First-principles data

crystal	symmetry	case	theory	remark	result
tetragonal Ca2PdIn	P4/mmm	neutral Ca-site vacancy, 32-atom supercell	DFT-r2SCAN	-	density of states within about 0.4 eV of the Fermi level 0.442 states/eV per atom
orthorhombic Au3AgSn2	Cmcm	-	DFT-PBEsol	-	density of states within about 0.4 eV of the Fermi level 0.373 states/eV per atom
monoclinic AgRhF5	C2/c	neutral F-site vacancy (site 2 of 3), 28-atom supercell	optPBE-vdW	-	density of states within about 0.4 eV of the Fermi level 0.690 states/eV per atom; spin polarisation near the Fermi level -26.79 %; net spin moment of the cell 2.841 μB; largest spin moment on one atom 0.450 μB
tetragonal Sr2Zn3Ga5	P-4m2	neutral H interstitial, 30-atom supercell	DFT-HSE06	doubtful	density of states within about 0.4 eV of the Fermi level 0.251 states/eV per atom
trigonal Co7NiCu4	P3m1	-	DFT-HSE06	-	density of states within about 0.4 eV of the Fermi level 0.300 states/eV per atom; spin polarisation near the Fermi level -24.61 %; largest spin moment on one atom 2.162 μB
hexagonal Sc3ZnN2	P63/mmc	-	MS-PBEl	-	density of states within about 0.4 eV of the Fermi level 0.458 states/eV per atom
tetragonal BaCo2P4	I4/mmm	-	DFT (LDA)	-	density of states within about 0.4 eV of the Fermi level 0.618 states/eV per atom
Cu3Au-type PtNi3	-	Ni-site Zr, 1 in every 24 substituted	DFT-r2SCAN	-	density of states within about 0.4 eV of the Fermi level 1.112 states/eV per atom; spin polarisation near the Fermi level -67.55 %; net spin moment of the cell 19.32 μB; largest spin moment on one atom 0.882 μB
monoclinic Pd7Cu2	C2/m	-	r2SCAN+SOC	-	density of states within about 0.4 eV of the Fermi level 1.210 states/eV per atom
tetragonal La2Au3AgSi4	P-4m2	Au-site Pd (5-fold site), 1 in every 12 substituted	DFT-r2SCAN	-	density of states within about 0.4 eV of the Fermi level 0.323 states/eV per atom
trigonal HfZrTi4N6	P3m1	neutral interstitial N, 48-atom supercell	r2SCAN+SOC	-	density of states within about 0.4 eV of the Fermi level 0.367 states/eV per atom
rhombohedral Sc8As3PTe3	R-3m	neutral As antisite on the Te site, 30-atom supercell	DFT-HSE06	-	density of states within about 0.4 eV of the Fermi level 0.411 states/eV per atom
SrCuBi	P4/nmm	-	r2SCAN-L	-	density of states within about 0.4 eV of the Fermi level 0.146 states/eV per atom
cubic Ba2MgIrO6	Fm-3m	Mg-site Li, 1 in every 4 substituted	DFT-PBEsol	not the ground state; doubtful	density of states within about 0.4 eV of the Fermi level 0.340 states/eV per atom; spin polarisation near the Fermi level 24.67 %; largest spin moment on one atom 0.913 μB
hexagonal Mg2Sc3Pt3	P63/mcm	-	TM	-	density of states within about 0.4 eV of the Fermi level 0.696 states/eV per atom
Co3Cu4Al	P3m1	Pt substituting for Co (site 2 of 3), 16.7% Pt	DFT-PBEsol	-	density of states within about 0.4 eV of the Fermi level 0.723 states/eV per atom; spin polarisation near the Fermi level -51.56 %; net spin moment of the cell 8.332 μB; largest spin moment on one atom 1.700 μB
Ti8C5	R-3m	Pt substituting for Ti (3-fold site), 1 in 16	r2SCAN+SOC	-	density of states within about 0.4 eV of the Fermi level 0.518 states/eV per atom
TaSn2S4Se2	C2/m	neutral Ta-on-Sn antisite, 27-atom cell	rVV10	-	density of states within about 0.4 eV of the Fermi level 0.293 states/eV per atom
orthorhombic Pd3Au2Al	Cmmm	Pd-site Zn (13-fold site), 5.56% Zn doping	vdW-DF3-opt1	-	density of states within about 0.4 eV of the Fermi level 0.299 states/eV per atom
hexagonal Ba2AgHg3Ga6	P-6m2	-	DFT-r2SCAN	-	density of states within about 0.4 eV of the Fermi level 0.343 states/eV per atom; highest zone-centre vibration of the computed cell 174.0 cm⁻¹
tetragonal RuPt4Pd3	I4/mmm	neutral Pd-site vacancy (next to 8 Pt and 4 Ru), 32-atom supercell	DFT-HSE06	-	density of states within about 0.4 eV of the Fermi level 0.937 states/eV per atom
hexagonal Zr3Rh2PdAl3	P-62m	-	DFT-PBEsol	-	density of states within about 0.4 eV of the Fermi level 0.511 states/eV per atom; shear modulus (Hill average) 49.17 GPa; Young's modulus (Hill average) 133.4 GPa; elastic constant C11 234.1 GPa; elastic constant C12 102.5 GPa; elastic constant C13 145.7 GPa
monoclinic Mo3IrPt2	P2/m	-	DFT-r2SCAN	-	density of states within about 0.4 eV of the Fermi level 0.554 states/eV per atom
tetragonal LaRhGa3	I4mm	neutral Rh antisite on the Ga site (5-fold site), 25-atom supercell	DFT-PBEsol	-	density of states within about 0.4 eV of the Fermi level 0.584 states/eV per atom
cubic Ni4AuIn	F-43m	-	PBEsol+SOC	not the ground state; doubtful	density of states within about 0.4 eV of the Fermi level 1.075 states/eV per atom
Ba3Sr2Sb3	P63/mcm	neutral Ba-on-Sr antisite, 32-atom cell	DFT-PBEsol	-	density of states within about 0.4 eV of the Fermi level 0.478 states/eV per atom
rhombohedral ZrTaCoNi3	R3m	-	BEEF-vdW	doubtful: the average over energy may be far from the value at the Fermi level itself, and can even change the other way	density of states within about 0.4 eV of the Fermi level 1.230 states/eV per atom
monoclinic Ga3AlN2P2	Cm	-	DFT-r2SCAN	-	density of states within about 0.4 eV of the Fermi level 0.063 states/eV per atom
La2RhIn8	P4/mmm	Ag substituting for In (site 2 of 3), 12.5% Ag	DFT-HSE06	doubtful: the average over energy may be far from the value at the Fermi level itself, and can even change the other way	density of states within about 0.4 eV of the Fermi level 0.344 states/eV per atom
Pd7Cu	Fm-3m	Fe substituting for Cu, 1 in 4	PBEsol+SOC	doubtful	density of states within about 0.4 eV of the Fermi level 1.317 states/eV per atom; net spin moment of the cell 8.721 μB
tetragonal Ti4NbAl11	P4mm	Nb-site Zr, 1 in every 4 substituted	DFT-r2SCAN	-	density of states within about 0.4 eV of the Fermi level 0.403 states/eV per atom
B2 IrAl	Pm-3m	Pb substituting for Al, 6.25% Pb	TM	-	density of states within about 0.4 eV of the Fermi level 0.505 states/eV per atom